DFT results

crystal & space group & case & theory & remark & result \\
\hline
a-SiOCN containing 11 at.% H (Si$_{40}$O$_{40}$N$_{18}$C$_{10}$H$_{14}$ cell) & - & reaction Si-N + HBr → Si-Br + H-N of one molecule with one Si-N bond, attack on one representative Si center with 1 O, 2 N and 1 C neighbors, breaking its 1.78 Å bond to the N that bridges 3 Si at 109° and 126° to that bond & rev-vdW-DF2 on r2SCAN+rVV10 geometries & barely checked against measurements; the glass is a bond-switching model; probably about 0.2 eV too low, to judge by coupled cluster on molecules; the attacked bond doesn't fully break & E(TS) − E(free molecule) − E(empty glass) 1.35 eV; E$_a$ (from the molecule's lowest state next to the bond) 1.93 eV \\
Al_Zn-doped MgZnO$_2$ (Pmc21) at 6.25% site fraction, 1.3×10²¹ Al/cm³ & - & neutral dopants arranged periodically in an ordered alloy, fixed undoped r2SCAN cell, without spin-orbit interaction & LAK on r2SCAN geometries & the same calculation in HSE06 missed its lab check & optical band gap widening of the undoped host with the same number of electrons in the rigid-band model 1.094 eV; electron optical mass (pristine host, rigid-band model, same carrier concentration) 0.505 m_0; unscreened plasmon energy of the undoped host at matched electron density in the rigid-band approximation (RBA) 1.90 eV \\
monoclinic Ga$_2$O$_3$ & - & H at an interstitial site next to a N-for-O substitution ($\mathrm{H_{i}}$–$\mathrm{N_{O}}$), on O bonded to 3 Ga at 1.87 Å on average, magnetization 0 μB per cell at charge +2 and 1 μB per cell at charge +1, not the lowest-energy form at charge +1 & r2SCAN meta-GGA & one charge is never the lowest (negative U); the pair isn't bound at some charges; this method missed its lab check & transition level ε(2+/+) measured from the VBM 0.32 eV; transition level ε(2+/+) measured down from the CBM 2.71 eV \\
wurtzite BeO & P6$_3$mc, #186 & H at an interstitial site next to a B-for-Be substitution ($\mathrm{H_{i}}$–$\mathrm{B_{Be}}$), charge -4, C1 symmetry, atom: the defect's H, with 1 B as neighbours & r2SCAN meta-GGA & the structure may be metastable in r2SCAN & ω$_E$ (stiffest axis, all other atoms clamped) 2789 cm^-1; Einstein wavenumber along the intermediate principal axis (all other atoms fixed) 1156 cm^-1; Einstein-oscillator wavenumber ν̃_E for one atom vibrating along its axis of smallest force constant in an otherwise rigid lattice 829 cm^-1 \\
Si on Ga's site near the interface of Si3N4 on the polar faces of Al0.25Ga0.75N & - & 1.5 Å into the Al0.25Ga0.75N from interface 2, the N face, (000-1), of Al0.25Ga0.75N against Si3N4, at a site bonded to 4 N, Fermi level at the VBM of Al0.25Ga0.75N, against Si and α-Ga & HISS & one site in one model; a hybrid's energy for a metal is a doubtful reference; not checked against measurements & E^f (q = +1) -4.09 eV; E^f (q = -1) 5.17 eV \\
indium zinc oxide (amorphous, 1 In per 1 Zn) & - & In atom (bonded to 6 O; 3.41 Å from the defect) at interstitial H (charge -1; as a hydroxyl; nearest metals In at 2.6 Å, In at 2.7 Å, In at 3.2 Å, In at 3.2 Å and In at 3.4 Å) & HSE06 on r2SCAN geometries & such values missed their lab check, which had only other elements; a learned potential made the glass; it may ionize in a larger cell; metals trap two of the electrons, and in HSE06 such forms are almost never as stable as charge +1 & nuclear quadrupole interaction constant C_Q(¹¹⁵In) -95 MHz \\
hydroxylated hexagonal La2O3(0001), with 10.0 OH per nm² & - & surface O atom (bonded to 2 La, and to Si of the adsorbate; 0.1 Å above the adsorbate-free surface's top heavy atom) beside reacted SiHCl3 (split into Cl2HSi (on O) and Cl (on La)), coverage 0.83 per nm² & HSE06 ΔSCF on r2SCAN+rVV10 geometries & its lab check passed, but had no case like this; one of several forms of this termination; the surface is metastable, as it has a lower form; other products may be lower; a little less sure, as it converged slowly & E$_B$(O 1s) (adsorbate-free surface E$_{vac}$ = 0, calibrated to one experimental line) 534.46 eV \\
wurtzite AlN & - & S-for-N substitution next to a S-for-N substitution ($\mathrm{S_{N}}$–$\mathrm{S_{N}}$), charge -1, spin 1/2, about Cs symmetry, nucleus: Al with 3 N at 1.89 to 1.90 Å and 1 S at 2.25 Å, with the most spin & PBEsol on HSE06 geometries & the isotropic part lacks core polarization & isotropic ²⁷Al HFCC 246 MHz; ²⁷Al anisotropic hyperfine constant b (A∥ = a + 2b) 27.2 MHz \\
indium zinc oxide (amorphous, 5 In per 1 Zn) & - & O atom (bonded to 3 In and 1 Zn; to 3 In without the defect; 2.89 Å from the defect) at interstitial H (charge -1; as a hydroxyl; nearest metals In at 2.7 Å, In at 2.7 Å, In at 2.9 Å, In at 3.3 Å and In at 3.3 Å) & r2SCAN meta-GGA & such values missed their lab check; a learned potential made the glass; metals trap two of the electrons, and in HSE06 such forms are almost never as stable as charge +1; includes a lasting rearrangement of the glass & ¹⁷O quadrupolar coupling constant C_Q -3.45 MHz; asymmetry parameter η of the electric field gradient tensor 0.08 \\
Rh(CH$_2$CHCH)* on Al/Rh-terminated RhAl(110) precovered with 11.9 Al*/nm² & - & cell cross-section 1.01 nm^2 & r2SCAN+rVV10//rev-vdW-DF2 & the same calculation in rev-vdW-DF2 missed its lab check on clean surfaces & formation energy with Rh(s), CH$_4$(g) and H$_2$(g) as reference states 1.17 eV \\
amorphous InGaZnO_x (In/Ga/Zn molar ratio 3/1/2) & - & Ga atom (bonded to 4 O; 3.96 Å from the defect) at an O vacancy holding one H (charge +1; as H on metal; the missing O was bonded to 1 In and 2 Zn; nearest metals Zn at 1.9 Å, Zn at 2.0 Å, In at 2.1 Å, In at 3.3 Å and Ga at 3.4 Å) & HSE06 on r2SCAN geometries & such values missed their lab check; a learned potential made the glass & ⁷¹Ga NMR quadrupolar coupling parameter C_Q 15.9 MHz \\
corundum (Al$_2$O$_3$) & - & W at an interstitial site ($\mathrm{W_{i}}$), charge +2, spin 1, about S6 symmetry, nucleus: Al with 6 O at 1.82 to 2.00 Å, 3.71 Å from the atom with the most spin, mean of 6 alike & HSE06 hybrid DFT & the isotropic part lacks core polarization & isotropic ²⁷Al HFCC 4.40 MHz; ²⁷Al anisotropic hyperfine constant b (A∥ = a + 2b) 0.59 MHz \\